Computed values

Mg₃TaPt₁₂ (P4/mmm, no. 123) by r²SCAN => free-carrier plasma energy without interband screening 4.14 eV, lowest unscreened intraband plasma energy over electric-field directions 3.33 eV, lowest bulk plasmon energy 21.54 eV, plasmonic figure of merit −ε′/ε″ at 633 nm 0.01, solar absorptivity of the opaque material 37 %, visible light transmittance of a 10 nm film 12 %
Sr₂Pd₅Pt₅ (Pmmm, no. 47) by r²SCAN => Sr 4d contribution to N(EF) in states per eV per Sr atom 0.12, Pd 4d contribution to N(EF) in states per eV per Pd atom 0.61, Pt 5d contribution to N(EF) in states per eV per Pt atom 0.73
CaNiGa3 (Cmcm) by r²SCAN => plasma frequency ωp 4.15 eV, rms electron group velocity at EF 6.50 ×10⁵ m/s, resistivity–mean free path product (ρλ) 19.5 ×10⁻¹⁶ Ω m², lowest Drude plasma frequency 3.97 eV, maximum plasma frequency 4.40 eV, ρλ product along the best axis 18.4 ×10⁻¹⁶ Ω m²
Tl4Mo5O17 (P-1) by HSE => computed energy band gap 3.26 eV
PdPtSe₄ (C2/m, no. 12) by r2SCAN+rVV10 => N(EF) 0.31 per eV per atom
BaSr₂CaIn₄ (R-3m, no. 166) by r²SCAN => color coordinate L* 83, colour parameter a* 4, CIELAB b* (+ yellow, − blue) 0.00, CIELAB chroma C* 4
UTeO₆ (P2₁/c, no. 14) by r2SCAN with spin–orbit coupling => valence-band spin splitting Δv 0.00 meV, valence-band spin-splitting coefficient α 0.00 eV Å, conduction-electron spin splitting 0.00 meV, SOC-induced spin-splitting parameter α (conduction band) 0.00 eV Å
YScCmSbO₇ (Imma, no. 74) by r²SCAN => zz component of the Sb electric-field-gradient tensor in its principal axis system 11.3 ×10²¹ V/m², asymmetry parameter η of the Sb EFG tensor 0.31, magnitude of e²qQ/h at the Sb site 149 MHz, highest-frequency Sb NQR line 43.8 MHz
C₂₄H₂₆N₆O₄ (P-1, no. 2) by r2SCAN+rVV10 => mh* (∥ a) 4.2 m₀
Sc3Ag4Al2 (C2/m) by r²SCAN => K0 87 GPa
BiMnInO6 (P-31c) by r2SCAN+U => me* (∥ ab) 0.35 m₀, c-axis electron effective mass 0.52 m₀
YSc₂Rh (Pnma, no. 62) by r²SCAN => shear modulus 18.6 GPa, E 51.2 GPa, Poisson ratio 0.38, theoretical density 5.03 g cm⁻³, hydrostatic bulk modulus 69.6 GPa, universal anisotropy factor AU 2.9